Calculated properties

compound  space group  system  theory  result
Be2(BO3)F  R32  -  r2SCAN+rVV10  formation energy -3.03 eV/atom
KNbO₂  P6₃/mmc  gap: HSE06, wavelength: 589, thickness: 500  an independent-particle absorption spectrum (r2SCAN, shifted to HSE06's gap)  calculated height of the onset of absorption above the band gap 0.43 eV; spread of the onset of absorption between polarisations 0.31 eV; absorption coefficient at 589 nm 0.00 per μm; limiting solar efficiency of a film 500 nm thick 13.0 %
HgTe₂O₅  P2₁  -  r²SCAN  volume 16.5 Å³/atom
Tl₂Se₃(PF₆)₂  P-1  -  r2SCAN+rVV10  density 4.64 g/cm³; energy above competing phases 31 meV/atom; cohesive energy 3.88 eV/atom
Ni₂MnFeO₆  R3  -  r2SCAN+U  largest atomic moment 3.74 μB; magnetisation 0.85 T; size of the spin polarisation at Fermi level 100 %; lead of parallel spins over the best other order -31 meV per magnetic atom
CsZnBO₃  P2₁3  -  HSE  calculated least direct gap 4.49 eV; density 4.13 g/cm³; energy above competing phases 49 meV/atom
brannerite-type CdV₂O₆  -  -  r²SCAN  formation energy -2.30 eV/atom
MoAlB₄  P6/mmm  -  r²SCAN  spin polarisation of the current, negative for the minority spin 0.0 %; lowest plasma frequency of any direction 5.63 eV; highest plasma frequency of any direction 6.10 eV; resistivity times mean free path 9.2 10⁻¹⁶ Ω m²; resistivity times mean free path, along the best axis 8.7 10⁻¹⁶ Ω m²; resistivity times mean free path, along the worst axis 9.4 10⁻¹⁶ Ω m²